Simulation summary

Crystal  Symmetry  Method  Remark  Result
cubic perovskite cesium calcium bromide  -  r2SCAN+rVV10  has imaginary modes  frequency of the most unstable phonon mode -21 cm-1; phonon cutoff frequency 258 cm-1; frequency of the highest longitudinal optical (LO) mode at the Γ point 258 cm-1
C12H8CoN10  C2/m  r2SCAN+rVV10  has imaginary modes  frequency of the most unstable phonon mode -158 cm-1; phonon cutoff frequency 3252 cm-1
F6 In1 Ti1 Zn1  C2/c  r2SCAN+U  has imaginary modes  frequency of the most unstable phonon mode -95 cm-1; phonon cutoff frequency 551 cm-1; frequency of the highest longitudinal optical (LO) mode at the Γ point 546 cm-1
Mg2 O8 Sn1 Ta2  C2/c  r2SCAN  has imaginary modes  frequency of the most unstable phonon mode -61 cm-1; phonon cutoff frequency 827 cm-1; frequency of the highest longitudinal optical (LO) mode at the Γ point 827 cm-1
K3VF6  C2/m  r2SCAN+U  has imaginary modes  frequency of the most unstable phonon mode -50 cm-1; phonon cutoff frequency 571 cm-1; frequency of the highest longitudinal optical (LO) mode at the Γ point 571 cm-1
Ba2 Cu2 Fe1 O6  R-3m  r2SCAN+U  has imaginary modes  frequency of the most unstable phonon mode -60 cm-1
Ag2 F4 Mg1  I4/mmm  r2SCAN  has imaginary modes  frequency of the most unstable phonon mode -109 cm-1; phonon cutoff frequency 611 cm-1; frequency of the highest longitudinal optical (LO) mode at the Γ point 611 cm-1
Ca1 Mo1 O3  C2/c  r2SCAN+U  has imaginary modes  frequency of the most unstable phonon mode -104 cm-1; phonon cutoff frequency 750 cm-1
Ag2SnF8  C2/m  r2SCAN  has imaginary modes  frequency of the most unstable phonon mode -26 cm-1; phonon cutoff frequency 600 cm-1; frequency of the highest longitudinal optical (LO) mode at the Γ point 600 cm-1
Ga1 Se8 Ta4  F-43m  r2SCAN  has imaginary modes  frequency of the most unstable phonon mode -89 cm-1; phonon cutoff frequency 284 cm-1
cesium bismuthide (Cs3Bi)  Fm-3m  r2SCAN+rVV10  has imaginary modes  frequency of the most unstable phonon mode -16 cm-1; phonon cutoff frequency 74 cm-1; frequency of the highest longitudinal optical (LO) mode at the Γ point 74 cm-1
NiAs-type titanium monoselenide  P63/mmc  r2SCAN  has imaginary modes  frequency of the most unstable phonon mode -48 cm-1; phonon cutoff frequency 287 cm-1
O7 Sc2 V2  Fd-3m  r2SCAN+U  has imaginary modes  frequency of the most unstable phonon mode -77 cm-1; phonon cutoff frequency 834 cm-1
In1 O5 Sr1 Ta1  C2/c  r2SCAN  has imaginary modes  frequency of the most unstable phonon mode -22 cm-1; phonon cutoff frequency 880 cm-1
Ir1 Mg1 O6 Sr2  Fm-3m  r2SCAN  has imaginary modes  frequency of the most unstable phonon mode -105 cm-1
La3PtGa5O14  P321  r2SCAN  has imaginary modes  frequency of the most unstable phonon mode -16 cm-1; phonon cutoff frequency 765 cm-1
gillespite (BaFeSi4O10)  -  r2SCAN+U  has imaginary modes  frequency of the most unstable phonon mode -21 cm-1; phonon cutoff frequency 1283 cm-1
strontium nickelate (SrNiO3)  P63mc  r2SCAN+U  has imaginary modes  frequency of the most unstable phonon mode -38 cm-1; phonon cutoff frequency 692 cm-1; frequency of the highest longitudinal optical (LO) mode at the Γ point 686 cm-1
F12 H1 I2 K1  I4/mcm  r2SCAN  has imaginary modes  frequency of the most unstable phonon mode -65 cm-1; phonon cutoff frequency 1465 cm-1; frequency of the highest longitudinal optical (LO) mode at the Γ point 1414 cm-1
Ag1 F3 Mg1  R-3c  r2SCAN  has imaginary modes  frequency of the most unstable phonon mode -28 cm-1; phonon cutoff frequency 567 cm-1; frequency of the highest longitudinal optical (LO) mode at the Γ point 567 cm-1
Ga1 Se2  Pm  r2SCAN+rVV10  has imaginary modes  frequency of the most unstable phonon mode -16 cm-1; phonon cutoff frequency 300 cm-1; frequency of the highest longitudinal optical (LO) mode at the Γ point 300 cm-1
Sc3TaO7  Cmcm  r2SCAN  has imaginary modes  frequency of the most unstable phonon mode -163 cm-1; phonon cutoff frequency 937 cm-1
B2 F10 Gd1 H1  P21/m  r2SCAN  has imaginary modes  frequency of the most unstable phonon mode -25 cm-1; phonon cutoff frequency 3342 cm-1; frequency of the highest longitudinal optical (LO) mode at the Γ point 3342 cm-1
N1 O6 Ta3  Cm  r2SCAN  has imaginary modes  frequency of the most unstable phonon mode -35 cm-1; phonon cutoff frequency 1041 cm-1
Ag2 Nb1 O6 Ta1  P4/mmm  r2SCAN  has imaginary modes  frequency of the most unstable phonon mode -165 cm-1; phonon cutoff frequency 954 cm-1
As1 Bi3 S3 Te3  R3m  r2SCAN+rVV10  has imaginary modes  frequency of the most unstable phonon mode -65 cm-1
Ca5 O1 Sb3  I4/mcm  r2SCAN+rVV10  has imaginary modes  frequency of the most unstable phonon mode -34 cm-1; phonon cutoff frequency 443 cm-1
Ba3 Bi2 O9 Sr1  P-3m1  r2SCAN  has imaginary modes  frequency of the most unstable phonon mode -134 cm-1; phonon cutoff frequency 712 cm-1
rhombohedral sodium azide  -  r2SCAN  has imaginary modes  frequency of the most unstable phonon mode -38 cm-1; phonon cutoff frequency 2274 cm-1; frequency of the highest longitudinal optical (LO) mode at the Γ point 2274 cm-1
CaCu2SiS4  I-42m  r2SCAN  has imaginary modes  frequency of the most unstable phonon mode -52 cm-1; phonon cutoff frequency 552 cm-1; frequency of the highest longitudinal optical (LO) mode at the Γ point 550 cm-1
Bi1 O4 Ru1  Cmcm  r2SCAN  has imaginary modes  frequency of the most unstable phonon mode -80 cm-1; phonon cutoff frequency 827 cm-1; frequency of the highest longitudinal optical (LO) mode at the Γ point 823 cm-1
ScSnF7  P21  r2SCAN  has imaginary modes  frequency of the most unstable phonon mode -32 cm-1; phonon cutoff frequency 668 cm-1; frequency of the highest longitudinal optical (LO) mode at the Γ point 665 cm-1